Computed values

We ran r²SCAN+rVV10 on a (02-21) slab of rhombohedral GeSe and found that its surface energy is 0.48 J/m². When a (010) slab of Co5Ni2Pt5 (P2_1/m, No. 11) is calculated with DFT-r2SCAN, the surface energy is 1.63 J/m². We ran r²SCAN+rVV10 on a (0001) slab of Li3Sb(OH)6Cl2 (P6_3mc, No. 186) and found that its surface energy is 0.29 J/m². We ran DFT-r2SCAN on a (100) slab of TiN and found that its surface energy is 1.52 J/m².